First-principles data

We ran HSE06 on the tetragonal P42/nmc phase of Hf₀.₅Zr₀.₅O₂ with La (12.5% of cation sites) and Si (6.25% of cation sites), charge-balanced by vacancies on 3.12% of the O sublattice (cell and ions relaxed to zero stress, single Hf₁₃Zr₁₃La₄Si₂O₆₂ SQS cell) (remark: not checked against measurements; the tetragonal cell is distorted, and is tetragonal only on average) and found that its theoretical band gap E_g (counting any defect levels) is 5.55 eV.

We ran RPBE//r2SCAN+rVV10 on the etch step F2(g) → 2 F (each on 1 Ge) (F2 breaking its F-F bond) on clean Ge(100)-p(2×2) with asymmetric dimers (1.28 nm² surface cell) (remark: not checked against measurements) and found that its reaction energy from separated reactants to product is -6.69 eV.

When the reactant complex of the gas-phase reaction Hf(CH3O)(MeCp)2(CH3) + SiH3OH → Hf(OSiH3)(MeCp)2(CH3) + CH3OH (singlet; second reactant: a molecular model of a lone silanol, in its smallest model; surface modeled: silica) is calculated with PBE0-D3(BJ)//ωB97X-D3(BJ) (remark: not checked against measurements), the H_rel (298 K, separated reactants as zero) is -38.5 kJ/mol.

We ran scalar-relativistic CCSD(T) on a neutral Sn atom interacting with a neutral Cs atom in vacuum (zero of energy at infinitely separated atoms, lowest electronic state obtained) (remark: not checked against measurements) and found that its interaction potential at an internuclear distance of 1 Å is 322.6 eV, its interaction potential at an internuclear distance of 1.1 Å is 212.1 eV, its interaction potential at an internuclear distance of 1.2 Å is 143.4 eV, its interaction potential at an internuclear distance of 1.3 Å is 99.26 eV, its interaction potential at an internuclear distance of 1.4 Å is 69.86 eV and its interaction potential at an internuclear distance of 1.5 Å is 49.60 eV.

We ran r2SCAN + a Boltzmann size-effect model on Ca1 Ge2 Ni2 (I4/mmm, #139) ((101)-oriented single crystal, current direction [010], completely diffuse boundary scattering at the surfaces) (remark: not checked against measurements; its bulk resistivity comes from a calculation that missed its lab check) and found that its thin-film resistivity at 295 K and 5 nm thickness is 29.2 uOhm cm, its thin-film resistivity at 295 K and 10 nm thickness is 24.2 uOhm cm and its thin-film resistivity at 295 K and 20 nm thickness is 21.7 uOhm cm.

We ran r2SCAN+SOC + Boltzmann transport with a constant mean free path on As2 Ca1 Ni2 (I4/mmm, #139) (cell and coordinates from the r²SCAN meta-GGA) (remark: not checked against measurements) and found that its transverse orbital magnetoresistance Δρ/ρ at Bλ = 100 T nm (averaged over three axes) is 0.70 %, its transverse orbital magnetoresistance Δρ/ρ at Bλ = 1000 T nm (averaged over three axes) is 22 %, its relative resistivity change from orbital motion in a longitudinal magnetic field, averaged over three axes at Bℓ = 100 T nm is 0.17 % and its relative resistivity change from orbital motion in a longitudinal magnetic field, averaged over three axes at Bℓ = 1000 T nm is 6.6 %.

We ran r2SCAN on interstitial B at the coincidence interface of RuAl(110) with Si-terminated 3C-SiC(111) (one solute atom per 1.64 nm², matched at 13:20 surface cells, rotated by 16.1°, SiC strained by 0.8% and -1.3%) (remark: this method missed its lab check; an idealized interface, with no sites tried inside the SiC; the host has moments that may be an artifact; a lower, rearranged form isn't counted; includes a transfer of charge that parted faces wouldn't have) and found that its ΔW_sep per solute atom (Rice-Wang), solute on the SiC fracture surface, negative for embrittlement is -0.08 eV and its ΔW_sep (solute on the SiC fracture surface) is -0.01 J m-2.

We ran HSE06 on r2SCAN geometries on an O atom (bonded to 2 In and 1 Ga; 3.06 Å from the defect) at an O vacancy holding two H (charge +2; as one H on metal and a hydroxyl; the missing O was bonded to 3 In and 1 Ga; nearest metals Ga at 1.8 Å, In at 2.3 Å, In at 2.5 Å, In at 2.5 Å and Ga at 3.6 Å) in a-In–Ga–Zn–O with cation ratio In:Ga:Zn = 2:1:2 (remark: such values missed their lab check; a learned potential made the glass) and found that its ¹⁷O quadrupolar coupling constant C_Q is 6.29 MHz.

When the electron-induced dipolar dissociation of gaseous PO(OH)₂ into O⁻ and P(OH)₂⁺ is calculated with B2GP-PLYP-D3(BJ)//ωB97X-D3(BJ) (remark: not checked against measurements), the thermochemical threshold at 0 K is 11.09 eV.

We ran RPBE on rescaled rev-vdW-DF2 geometries on substitutional C at a top-layer Ni site of the Ni-terminated δ-Ni₂Si(100) surface (c > a > b cell setting, C does not stay on the site when relaxed) (remark: the same calculation in rev-vdW-DF2 missed its lab check on pure metals) and found that its energy change on moving the impurity to this site from an equivalent site 4.4 Å below the surface is -1.54 eV.

We ran rev-vdW-DF2 on an ordered monolayer of the thiol C8H18S (R-SH → RS* + H*, R = octyl, H* on a surface anion) on bare (111)-oriented Cu₂O surface (Γ = 3.23 molecules nm⁻², 1/cell) (remark: this kind of calculation missed its lab check; such changes were mostly too negative; a non-stoichiometric surface may be more stable; includes a rearrangement of the surface) and found that its work function shift relative to the uncoated surface, from the vacuum potential step in the absence of band bending is -1.29 eV.

We ran PBEsol ΔSCF on r2SCAN+rVV10 geometries on a C atom (in C2H5S; bonded to 3 H and C) of reacted EtSH (split into C2H5S (on Zn) and H (on O)) on bare amorphous InGaZnO4 (coverage 0.86 per nm²) (remark: not checked against measurements; one small patch, and a learned potential made the glass; other products may be lower) and found that its C 1s core-level shift vs. C bonded to 3 H and C in gaseous EtSH is -0.26 eV.

When Ca1 P2 Pd2 (I4/mmm, #139) is calculated with r2SCAN+SOC (remark: not checked against measurements), the ρλ along the a axis at constant λ is 16.3 ×10⁻¹⁶ Ω m², the c-axis ρ₀λ figure of merit in the constant-mean-free-path approximation is 9.68 ×10⁻¹⁶ Ω m² and the ρλ averaged over directions at constant λ is 13.3 ×10⁻¹⁶ Ω m².

We ran DD-RSH-CAM on the point defect B_W in WO₃ (tungsten trioxide) (P2₁/c, #14) and found that its triple donor level (+3/+2) above E_v is 1.43 eV, its triple donor level (+3/+2) below E_c is 2.44 eV, its transition level (0/-3) above E_v is 2.57 eV and its transition level (0/-3) below E_c is 1.30 eV.

When the MoSSe/MoSe₂ heterobilayer with AbA BcB stacking (top layer Se-Mo-S from the bottom up) (stacking written from the bottom layer up, anion sites capitalized, lattice mismatch fully accommodated by strain) is calculated with HSE06-D3(BJ) on r2SCAN+rVV10 geometries (remark: not checked against measurements), the potential step (top vacuum minus bottom vacuum) is -812.0 mV.

When Ir(C2H4)Cp adsorbed on Ir(211) is calculated with rev-vdW-DF2, the net Bader charge of the adsorbate is 0.03 e, the adsorption-induced work function shift Δφ for a surface area of 1.09 nm² per adsorbate is -1.17 eV and the highest harmonic wavenumber of the adsorbate is 3108 cm-1.